## F-43m GaSb host with boron incorporated at 3.12% of the gallium lattice positions (5.5×10²⁰ cm⁻³), periodic array of neutral dopants, at the undoped r2SCAN+rVV10 lattice, no spin-orbit coupling
TASK on r2SCAN geometries results
remark: not checked against measurements
energy of the conduction valley at L relative to the band edge (undoped host): 0.225 eV
change on doping in the energy of the conduction valley at L relative to the band edge: 0.030 eV
energy of the conduction valley at 0.81 of the way from Γ to X relative to the band edge (undoped host): 0.684 eV
change on doping in the energy of the conduction valley at 0.81 of the way from Γ to X relative to the band edge: 0.058 eV

## O vacancy with added 2 H near the interface of La-doped HfO2/SiO2 on Si(001), 0.2 Å into the amorphous HfO2 from interface 2, the first interface of SiO2 with HfO2
HISS results
remark: one site in one model; a metastable level in HSE06; the same calculation in HSE06 missed its lab check
transition level above valence band of Si (+1/0): 0.01 eV

## elementary step SiBr3CH3* → SiBr3* + CH3* over Si/Ti-terminated C54-TiSi2(131) with lattice axes ordered a < b < c
harmonic transition-state theory on RPBE//rev-vdW-DF2 results
remark: only an estimate, as no saddle converged; further bonds break past the saddle
log10 of the forward rate constant in s⁻¹ (200 °C): 1.0
log10 of the forward rate constant in s⁻¹ (300 °C): 2.9
log10 of the forward rate constant in s⁻¹ (400 °C): 4.3
log10 of the backward rate constant in s⁻¹ (300 °C, per site at unit coverages): -4.2
log10 of the reaction probability per collision from the gas (300 °C): -13.5

## clean In-adatom InN(000-1)-(2×2) surface, reaction NH3(g) → NH2* + H* (dissociative adsorption; NH2 goes to the In adatom and H to the N rest atom) at an adatom and the nearest rest atom (bare In and bare N), 1.30 nm² cell
RPBE//r2SCAN+rVV10 results
remark: r2SCAN+rVV10 missed its lab check on barriers
activation barrier (from the adsorbed state): 0.17 eV
transition-state energy (relative to the separated reactants): -0.44 eV
reverse barrier: 1.56 eV